1. suspended 7-cation-layer-thick membrane cut parallel to the (100) plane of polar orthorhombic HfO2 (Pmn2_1), indexed on a 3.4 × 5.1 × 3.8 Å cell, bare: r2SCAN+rVV10 (remark: the same calculation in HSE06 missed its lab check; it may have no barrier to the lower form; only metastable; the k-mesh can miss a band edge) mean bulk-based ionization potential (IP) of the top and bottom surfaces 5.72 eV
2. freestanding ZrO2 membrane with (110) faces and 5 cation layers, derived from the monoclinic P21/c polymorph, bare: HSE06 on r2SCAN+rVV10 geometries (remark: not checked against measurements; the k-mesh can miss a band edge) ionisation potential referenced to the higher of the two faces' vacuum levels 6.34 eV, ionization energy of the surface with the lower vacuum level 6.31 eV, EEA on the high-vacuum-level side of the film 1.54 eV, electron affinity χ at the face with the lower vacuum level 1.52 eV, theoretical energy band gap (counting any surface states) 4.79 eV